Calculated properties

## Hf4Ti2OsRu intermetallic [P4/mmm]
r²SCAN results
average DOS within approximately ±0.4 eV of the Fermi level: 1.042 states/eV per atom
alloy formation enthalpy from the P4/mmm parent compounds Hf2TiRu and Hf2TiOs: -1.904 meV atom⁻¹

## plutonium rhenium boride PuReB2 [Pnma], neutral Re antisite on the Pu site, cell size N_atoms = 32
GGA-PBEsol results
mean outward relaxation of the nearest neighbours around the defect: -0.038 Å
maximum displacement of a host atom from its unrelaxed position: 0.204 Å

## Nb10AgAu [C2/m]
PET-MAD-S 1.6 (machine-learned potential) results
B0: 146 GPa

## Ca2MgIn6 intermetallic [P-3m1]
HSE12s results
remark: doubtful
average DOS within approximately ±0.2 eV of the Fermi level: 0.336 states/eV per atom

## yttrium palladium platinum silicide Y2Pd3Pt3Si [P1]
SOGGA11 results
remark: doubtful: it includes the strain energy of another functional's geometry
alloy formation enthalpy from the R-3m parent compounds Y2Pt6Si and Y2Pd6Si: -17.16 meV atom⁻¹

## CoAgAl2 [P-3m1]
GGA-PBEsol results
mean atomic volume: 14.0 Å^3/atom

## strontium yttrium sulfide Sr2YS3 [P-3m1], neutral Y vacancy defect, cell size N_atoms = 24
rev-vdW-DF2 results
average DOS within approximately ±0.4 eV of the Fermi level: 0.168 states/eV per atom

## Cu2HgSiS4 [Pmn21], Sb substituting for Cu, 1 in 8
r²SCAN results
a-axis lattice constant: 7.589 Å
cell parameter along the b axis: 6.514 Å
cell length c: 6.498 Å
volumetric strain based on volume per atom: 4.432 %